| Compound | Space group | Case | Method | Remark | Result |
|---|---|---|---|---|---|
| Mg₄ScSe₅ | I4/mmm, No. 139 | (110) slab, 10.8 Å slab | rev-vdW-DF2 | - | DOS within ~0.2 eV of E_F 0.326 states/eV per atom |
| CaTi₂Ir₃ | P4/mmm, No. 123 | - | r2SCAN+SOC | - | DOS within ~0.2 eV of E_F 0.518 states/eV per atom |
| ScCu2Al | Fm-3m | (110) surface, 8.7 Å film | rVV10 | - | DOS within ~0.2 eV of E_F 0.577 states/eV per atom |
| Ti₃Se | I4̄, No. 82 | (110) slab, 14.2 Å slab | r2SCAN meta-GGA | - | DOS within ~0.2 eV of E_F 0.926 states/eV per atom |
| Pd₂Se₃ | Pbcn, No. 60 | (010) slab, 13.0 Å slab | HSEsol | - | DOS within ~0.2 eV of E_F 0.414 states/eV per atom |
| Pd₂AuBi | - | (110) film, about 9 Å thick, with copper in place of the outermost gold | GGA-PBEsol | doubtful | DOS within ~0.2 eV of E_F 0.491 states/eV per atom |
| TiNi₅ | Cmmm, No. 65 | - | MS-PBEl | - | DOS within ~0.2 eV of E_F 1.081 states/eV per atom |
| Mg₃Sc₄Ru | P4/mmm, No. 123 | (110) slab, 11.4 Å slab | BEEF-vdW | doubtful | DOS within ~0.2 eV of E_F 1.177 states/eV per atom |
| CaAuBi₂ | P4/nmm, No. 129 | - | r2SCAN+SOC | - | DOS within ~0.2 eV of E_F 0.487 states/eV per atom |
| Ta2Te3 | P21/m | sheet, 2 layers | rVV10 | - | DOS within ~0.2 eV of E_F 0.355 states/eV per atom |
| Mn₂Ga₂Sn | P3̄m1, No. 164 | (101̄0) slab, 11.3 Å slab | SOGGA | - | DOS within ~0.2 eV of E_F 0.740 states/eV per atom; near-E_F spin polarization -40.01 %; maximum spin magnetic moment on a single atom 3.632 μ_B |
| Mg₂Rh₂Si | P4/mbm, No. 127 | (100) slab, 12.1 Å slab | GGA-PBEsol | - | DOS within ~0.2 eV of E_F 0.556 states/eV per atom |